Simulation summary

- Pt2NiIn [I4/mmm]: r2SCAN mean Bader charge (Pt) -0.65 e, mean Bader charge (Ni) 0.32 e, mean Bader charge (In) 0.98 e